Calculated properties

| formula | symmetry | case | method | remark | result |
|---|---|---|---|---|---|
| TiCu6Al6 intermetallic | C2/m, #12 | point defect Zn_Al (site 2 of 3), 1-in-12 replacement | PBEsol | - | DOS within ~0.4 eV of E_F 0.339 states/eV per atom |
| Al2BP2As | I-4m2, #119 | (100) surface plane, film 5.5 angstroms in thickness | r2SCAN | - | avg. NN distance r_NN 2.199 angstrom; slab thickness between the outermost nuclei 4.463 angstrom; minimum atomic pair distance r_min 1.945 angstrom |
| A15 Mo3Ge | Pm-3n | neutral Ge vacancy, 32-atom cell, Ge-rich | LDA | doubtful: it includes the strain energy of another functional's geometry | formation energy E_f 3.20 eV |
| Zr5Si3 | Fmmm | Ga substituting for Si (9-fold site), 1 in 12 | PET-OMat-S (machine-learned potential) | - | substitutional energy 1.06 eV |
| CsLaS2 | R-3m | As substituting for S, 1 in 14 | PBEsol | - | total spin magnetic moment of the cell 1 μB; largest local spin magnetic moment μ_spin 0.243 μB |
| Mg4Pt5Sn6 intermetallic | Cm, #8 | point defect Mg_Pt^{0} (site 4 of 5), cell size N_atoms = 45 | r²SCAN+D3(BJ) | - | DOS within ~0.4 eV of E_F 0.361 states/eV per atom |
| IrRhPd intermetallic | P-3m1, #164 | (10-11) surface plane, film 9.2 angstroms in thickness | r2SCAN | - | avg. NN distance r_NN 2.657 angstrom; slab thickness between the outermost nuclei 8.866 angstrom; minimum atomic pair distance r_min 2.608 angstrom |
| FePt2Pd2Ni3 intermetallic | P2/m, #10 | - | r²SCAN+rVV10 | - | DOS within ~0.4 eV of E_F 0.762 states/eV per atom; spin polarization near E_F -57.99 %; largest local spin magnetic moment μ_spin 3.344 μB |
| Fe5Ni | C2/m | - | HSE06 | not the ground state | calculated energy gap 0.00 eV |
| yttrium uranium oxide Y6UO12 | R-3, #148 | point defect Va_Y^{0}, pure-element reservoirs, 38-atom supercell | HSE06 | doubtful: it includes the strain energy of another functional's geometry | formation energy E_f 14.84 eV |
| Hf5TaC2 | P3m1 | neutral C vacancy (next to 6 Hf), 32-atom cell, from the pure elements | PBEsol | - | formation energy E_f 2.35 eV |
| 4Ha-NbSe2 | - | point defect Sn_Nb (site 1 of 3), 1-in-16 replacement | r²SCAN+D3(BJ) | - | unit cell dimension a 3.484 angstrom; cell parameter along the c axis 25.44 angstrom; average bond length at the dopant site (6 nearest neighbors) 2.721 angstrom; volume change per atom 1.764 % |
| V15Co intermetallic | Cmmm, #65 | point defect Va_V^{0} (site 2 of 7), cell size N_atoms = 32 | r2SCAN | - | DOS within ~0.4 eV of E_F 1.422 states/eV per atom |
| Sc2RhGa3 | P63/mmc | (10-10) surface, 13.6 Å film | r2SCAN | - | avg. NN distance r_NN 2.695 angstrom; slab thickness between the outermost nuclei 12.46 angstrom; minimum atomic pair distance r_min 2.544 angstrom |
| Ca3Ni2Ga3 intermetallic | C2/m, #12 | - | MACE-MPA-0 (machine-learned potential) | - | mean atomic volume 21.9 Å^3/atom |
| cadmium mercury selenide CdHg5Se6 | P31m, #157 | - | HSE06 | - | calculated energy gap 0.20 eV |
| scandium cobalt silicide Sc2Co2Si | P-1, #2 | point defect Va_Co^{0}, pure-element reservoirs, 30-atom supercell | r2SCAN | - | formation energy E_f 1.25 eV |
| In3Al4P6As | Cm | neutral P vacancy (site 1 of 6), 42-atom cell, from the pure elements | SevenNet-0 (machine-learned potential) | - | formation energy E_f 2.43 eV |
| B20 AlPt | - | - | MS1 | - | DOS within ~0.4 eV of E_F 0.225 states/eV per atom |
| Ru4Co intermetallic | R-3m, #166 | - | r2SCAN | doubtful | mean atomic volume 13.2 Å^3/atom |
| SnSi2GeSe8 | C2, #5 | - | LDA | doubtful | electron effective mass m* 0.81 m_e |
| Sc3Pd2In3 intermetallic | P-62m, #189 | (10-10) surface plane, film 6.4 angstroms in thickness | r²SCAN+rVV10+SOC | doubtful: it includes the strain energy of another functional's geometry | E_surf 1.73 J m⁻² |
| Sb2H8IBr | P4mm, #99 | - | rev-vdW-DF2 | - | electron effective mass m* 0.50 m_e |
| cesium potassium chloride CsK2Cl3 | Immm, #71 | (010) surface plane, film 6.6 angstroms in thickness | HSE12 | - | calculated energy gap 6.30 eV |